Calculated properties

According to PBEsol+D3(BJ), ordered Sn$_{0.5}$Si$_{0.5}$O$_{2}$ (space group Pmn2$_{1}$) (remark: doubtful: it includes the strain energy of another functional's geometry) has an enthalpy of formation of -2.19 eV atom⁻¹.